Calculated properties

KNaAu₄ (F4̄3m, no. 216), wavelength: 633, thickness: 10; r²SCAN; lowest plasma energy ħω_p over all polarisations 5.18 eV; ωp,mid/ωp,max (principal values) 1; reflectance R at λ = 633 nm 74 %; −Re(ε)/Im(ε) at a wavelength of 633 nm 1.75; lightness index L* 76; a* 22
Li₄MgZr₁₅N₂₀ (I4/m, no. 87); r²SCAN; lowest plasma energy ħω_p over all polarisations 4.09 eV; ωp,mid/ωp,max (principal values) 1; integrated solar absorptance A_sol of an optically flat surface 50 %; visible light transmission (VLT) at 10 nm film thickness 77 %; −Re(ε)/Im(ε) at a wavelength of 633 nm 0.00; reflectance R at λ = 633 nm 12 %
K₅Ba₂Te₃ (R3m, no. 160); r2SCAN+rVV10; lowest plasma energy ħω_p over all polarisations 0.10 eV; ωp,mid/ωp,max (principal values) 1; integrated solar absorptance A_sol of an optically flat surface 69 %; visible light transmission (VLT) at 10 nm film thickness 91 %; −Re(ε)/Im(ε) at a wavelength of 633 nm 0.00; reflectance R at λ = 633 nm 4 %
Tb12P3Se10 (R-3m); r²SCAN; lowest plasma energy ħω_p over all polarisations 0.19 eV; ωp,mid/ωp,max (principal values) 1; integrated solar absorptance A_sol of an optically flat surface 54 %; visible light transmission (VLT) at 200 nm film thickness 8 %; −Re(ε)/Im(ε) at a wavelength of 555 nm 0.00; reflectance R at λ = 555 nm 11 %
Sn₂S₃ (R3̄m, no. 166); r2SCAN+rVV10; lowest plasma energy ħω_p over all polarisations 1.72 eV; ωp,mid/ωp,max (principal values) 1; integrated solar absorptance A_sol of an optically flat surface 61 %; visible light transmission (VLT) at 10 nm film thickness 60 %; −Re(ε)/Im(ε) at a wavelength of 633 nm 0.00; reflectance R at λ = 633 nm 25 %
Pt3Ga2Al4 (P-3m1); r²SCAN; lowest plasma energy ħω_p over all polarisations 7.61 eV; ωp,mid/ωp,max (principal values) 1; integrated solar absorptance A_sol of an optically flat surface 19 %; visible light transmission (VLT) at 10 nm film thickness 53 %; −Re(ε)/Im(ε) at a wavelength of 532 nm 2.93; reflectance R at λ = 532 nm 82 %
LaB₂C₂ (P4/mbm, no. 127); r²SCAN; lowest plasma energy ħω_p over all polarisations 3.60 eV; ωp,mid/ωp,max (principal values) 1; integrated solar absorptance A_sol of an optically flat surface 57 %; visible light transmission (VLT) at 10 nm film thickness 61 %; −Re(ε)/Im(ε) at a wavelength of 633 nm 0.00; reflectance R at λ = 633 nm 26 %
KBa₃Ta₄O₁₂ (Im3̄m, no. 229); r²SCAN; lowest plasma energy ħω_p over all polarisations 4.34 eV; ωp,mid/ωp,max (principal values) 1; integrated solar absorptance A_sol of an optically flat surface 40 %; visible light transmission (VLT) at 10 nm film thickness 96 %; −Re(ε)/Im(ε) at a wavelength of 633 nm 2.70; reflectance R at λ = 633 nm 70 %